Computed values

formula	space group	case	theory	remark	result
tetragonal titanium trialuminide (Al3Ti)	I4/mmm	freestanding 1.14 nm thick membrane with (112) surface orientation, made, D022 structure, 5 atomic layers, 300 K, current along [1-10]	RPBE on rescaled r2SCAN geometries	not checked against measurements; functionals differ widely on its moments	ballistic conductance per unit width at E − EF = -0.2 eV 6.70 G₀/nm; ballistic conductance per unit width at E − EF = -0.1 eV 5.46 G₀/nm; ballistic conductance per unit width at E − EF = +0.1 eV 4.96 G₀/nm; ballistic conductance per unit width at E − EF = +0.2 eV 5.00 G₀/nm
cubic titanium nitride (TiN)	Fm-3m	freestanding 0.21 nm thick membrane with (100) surface orientation, made, 1-atomic-layer slab, [001] transport direction, 300 K	PBEsol on rescaled r2SCAN geometries	not checked against measurements	ballistic conductance per unit width G/W 3.42 G₀/nm; Sharvin conductance per unit area 1.26 ×10¹⁵ S/m²; ballistic conductance per unit area relative to bulk 1.11; ratio of electrical conductivity to that of the bulk for a common constant relaxation time 0.641; ratio of majority-spin to total ballistic conductance 87 %
cubic silver (Ag)	Fm-3m	freestanding 3.08 nm thick membrane with (100) surface orientation, made, number of atomic layers: 15, T: 300 K, transport axis: [011]	PBEsol on rescaled r2SCAN geometries	not checked against measurements	ballistic conductance per unit width at E − EF = -0.2 eV 34.9 G₀/nm; ballistic conductance per unit width at E − EF = -0.1 eV 35.4 G₀/nm; ballistic conductance per unit width at E − EF = +0.1 eV 35.9 G₀/nm; ballistic conductance per unit width at E − EF = +0.2 eV 36.3 G₀/nm
Cu	Fm-3m	free-standing 0.25 nm thick (110) film, 2 atomic layers, 300 K, current along [001]	DFT (r2SCAN)	not checked against measurements	ballistic conductance per unit width G/W 4.42 G₀/nm; Sharvin conductance per unit area 1.36 ×10¹⁵ S/m²; ballistic conductance per unit area relative to bulk 1.22; ratio of electrical conductivity to that of the bulk for a common constant relaxation time 1.20
cubic scandium trialuminide (Al3Sc)	Pm-3m	freestanding 1.89 nm thick membrane with (111) surface orientation, made, slab of 8 atomic layers, ordered H adlayer (3.5 atoms/nm²) on the top surface, 300 K, transport along [1-21]	DFT (r2SCAN)	not checked against measurements	ballistic conductance per unit width at E − EF = -0.2 eV 9.99 G₀/nm; ballistic conductance per unit width at E − EF = -0.1 eV 8.73 G₀/nm; ballistic conductance per unit width at E − EF = +0.1 eV 8.94 G₀/nm; ballistic conductance per unit width at E − EF = +0.2 eV 8.89 G₀/nm
hexagonal tantalum nitride (TaN)	P-6m2	freestanding 0.72 nm thick membrane with (0001) surface orientation, made, 5 atomic planes, Ta termination on each side, ordered Cl adsorption on the top surface at 6.7 atoms nm⁻², [1-100] transport at 300 K	PBEsol + non-self-consistent spin-orbit coupling on rescaled r2SCAN geometries	not checked against measurements; a slightly lower magnetic state may exist; the adsorbed atoms are so close that they probably repel and overlap	ballistic conductance per unit width G/W 4.27 G₀/nm; Sharvin conductance per unit area 0.461 ×10¹⁵ S/m²; ballistic conductance per unit area relative to bulk 24.3; ratio of electrical conductivity to that of the bulk for a common constant relaxation time 21.4
cubic tungsten (W)	Im-3m	freestanding 0.48 nm thick membrane with (100) surface orientation, made, number of atomic layers: 3, T: 300 K, transport axis: [011]	DFT (r2SCAN)	not checked against measurements; magnetic here, unlike the bulk, perhaps spuriously; functionals differ widely on its moments	ballistic conductance per unit width at E − EF = -0.2 eV 9.27 G₀/nm; ballistic conductance per unit width at E − EF = -0.1 eV 8.55 G₀/nm; ballistic conductance per unit width at E − EF = +0.1 eV 7.74 G₀/nm; ballistic conductance per unit width at E − EF = +0.2 eV 7.92 G₀/nm
hexagonal osmium (Os)	P6_3/mmc	freestanding 0.65 nm thick membrane with (0001) surface orientation, made, number of atomic layers: 3, T: 300 K, transport axis: [11-20]	RPBE on rescaled r2SCAN geometries	not checked against measurements	ballistic conductance per unit width G/W 12.4 G₀/nm; Sharvin conductance per unit area 1.46 ×10¹⁵ S/m²; ballistic conductance per unit area relative to bulk 1.25; ratio of electrical conductivity to that of the bulk for a common constant relaxation time 1.08